Computed values

lithium interstitial embedded in the layer of an unsupported 2H-WSe₂ monolayer was studied in r2SCAN+rVV10 (remark: the same atoms are lower as another defect; not checked against measurements), where its formation energy for charge state q = 0, with μ_Li from body-centered cubic Li equals 3.34 eV.
Within HSE, cobalt atom replacing tungsten next to a missing sulfur atom in a free-standing 2H-WS₂ monolayer (remark: a hybrid suits the metal reservoir poorly; not checked against measurements) is found to have a formation energy when neutral (from hcp Co, bcc W and α-S) of 5.67 eV.
Within rev-vdW-DF2, hafnium atom replacing molybdenum next to a missing tellurium atom in a free-standing 2H-MoTe₂ monolayer (remark: not checked against measurements) is found to have a formation energy when neutral (from hcp Hf, bcc Mo and solid Te) of 1.67 eV.
antimony substituting for germanium in a free-standing black-phosphorus-like puckered GeSe monolayer was studied in r2SCAN+rVV10 (remark: a lower bound, as the guest's own compounds aren't counted; not checked against measurements), where its defect formation energy in the neutral charge state, Ge-rich limit, elemental solid Sb reference equals 0.90 eV and its defect formation energy in the neutral charge state, Se-rich limit, elemental solid Sb reference equals 0.74 eV.
Within rev-vdW-DF2, the S adatom on freestanding monolayer 2H-MoS₂ under 4% biaxial tensile strain (remark: not checked against measurements) is found to have an E_f^0 referenced to α-sulfur of 0.97 eV, a formation energy of the neutral defect under Mo-rich conditions of 2.24 eV and a formation energy of the neutral defect under S-rich conditions of 0.97 eV.
P on Se's site in free-standing monolayer 1T-PtSe2 was studied in r2SCAN+rVV10 (remark: a lower bound, as the guest's own compounds aren't counted; not checked against measurements), where its neutral-defect formation energy (platinum-rich, P from black phosphorus) equals 0.39 eV and its neutral-defect formation energy (selenium-rich, P from black phosphorus) equals 0.92 eV.
Within HSE, In-site Na in free-standing InSe single layer (remark: the same atoms are lower as another defect; a lower bound, as the guest's own compounds aren't counted; not checked against measurements) is found to have an E_f (q = 0, In-rich, μ_Na = μ(bcc Na)) of 0.91 eV and an E_f (q = 0, Se-rich, μ_Na = μ(bcc Na)) of -0.38 eV.
Within HSE, Sn_Hf in free-standing monolayer 1T-HfSe₂ (remark: a lower bound, as the guest's own compounds aren't counted; not checked against measurements) is found to have a defect formation energy in the neutral charge state, Hf-rich limit, α-Sn reference of 3.88 eV and a defect formation energy in the neutral charge state, Se-rich limit, α-Sn reference of -0.77 eV.
CH_S in free-standing monolayer 1T-HfS₂ was studied in r2SCAN+rVV10 (remark: depends on the cell's size; a lower bound, as the guest's own compounds aren't counted; not checked against measurements), where its E_f (q = 0), Hf-rich, μ_C from graphite and μ_H from H₂ gas equals 1.33 eV and its E_f (q = 0), S-rich, μ_C from graphite and μ_H from H₂ gas equals 3.94 eV.
an interstitial atom of W sitting inside the free-standing Janus 2H-WSSe monolayer was studied in r2SCAN+rVV10 (remark: the same atoms are lower as another defect; not checked against measurements), where its formation energy for charge state q = 0, with μ_W from body-centered cubic W equals 5.95 eV.
Within r2SCAN+rVV10, K adatom on freestanding monolayer 1T-PtS₂ (remark: not checked against measurements) is found to have a formation energy for charge state q = 0, with μ_K from body-centered cubic K of -1.44 eV.
Ti on S's site in free-standing monolayer 1T-SnS2 was studied in HSE (remark: the same atoms are lower as another defect; a lower bound, as the guest's own compounds aren't counted; not checked against measurements), where its neutral defect formation energy under Sn-rich conditions, with μ_Ti referenced to hcp Ti equals 0.91 eV and its neutral defect formation energy under S-rich conditions, with μ_Ti referenced to hcp Ti equals 1.59 eV.
substitutional As on the B site (As_B) in freestanding monolayer h-BN was studied in r2SCAN+rVV10 (remark: depends on the cell's size; a lower bound, as the guest's own compounds aren't counted; not checked against measurements), where its defect formation energy in the neutral charge state, B-rich limit, elemental solid As reference equals 4.05 eV and its defect formation energy in the neutral charge state, N-rich limit, elemental solid As reference equals 1.36 eV.
Ir replacing one Pd atom in isolated 1L pentagonal PdS₂ was studied in HSE (remark: a hybrid suits the metal reservoir poorly; a lower bound, as the guest's own compounds aren't counted; not checked against measurements), where its neutral defect formation energy (S-rich, Ir from fcc Ir) equals -0.17 eV and its neutral defect formation energy (Pd-rich, Ir from fcc Ir) equals 1.11 eV.
Within rev-vdW-DF2, free-standing 2H-MoSe₂ monolayer with Co at the Se site (remark: a lower bound, as the guest's own compounds aren't counted; not checked against measurements) is found to have a neutral defect formation energy under Mo-rich conditions, with μ_Co referenced to hcp Co of 2.90 eV and a neutral defect formation energy under Se-rich conditions, with μ_Co referenced to hcp Co of 3.82 eV.
Within rev-vdW-DF2, O₂_S in free-standing monolayer 1T-ZrS₂ (remark: the same atoms are lower as another defect; a lower bound, as the guest's own compounds aren't counted; not checked against measurements) is found to have a formation energy of the neutral defect under Zr-rich conditions, with μ_O referenced to O₂ gas of -6.29 eV and a formation energy of the neutral defect under S-rich conditions, with μ_O referenced to O₂ gas of -3.94 eV.
Si on Sn's site in free-standing monolayer 1T-SnSe2 was studied in HSE (remark: not checked against measurements), where its formation energy when neutral (from diamond-structure Si and α-Sn) equals 0.35 eV.